formula & symmetry & case & functional & remark & A_iso(¹³⁹La) [MHz] & lanthanum-139 axial hyperfine parameter b (with A∥ = a + 2b) [MHz] \\
\hline
hexagonal lanthanum oxide & P-3m1 & Hf on the La site neighboring Hf on the La site, charge -1, spin 1/2, about C1 symmetry, nucleus: La with 7 O at 2.35 to 3.13 Å, 3.65 Å from the atom with the most spin & HSE & this charge is never the stable one; the cell is far too small for this state; the isotropic part lacks core polarization & 49.0 & 7.89 \\
monoclinic zirconia & - & Si on the Zr site neighboring La on the Zr site, charge 0, spin 1/2, about C1 symmetry, nucleus: La with 8 O at 2.22 to 2.94 Å, part of the defect, 4.59 Å from the atom with the most spin & HSE & a lower, rearranged state exists; the isotropic part lacks core polarization & 20.9 & 9.17 \\
alpha-alumina & - & La on the Al site neighboring La on the Al site, charge -1, spin 1/2, about C1 symmetry, nucleus: La with 9 O at 2.17 to 3.02 Å, part of the defect, 3.29 Å from the atom with the most spin & DD-PBE0 on HSE06 geometries & hardly checked against measurements for such a metal; the orbital term is left out, and may be large; the isotropic part lacks core polarization & 211 & 33.8 \\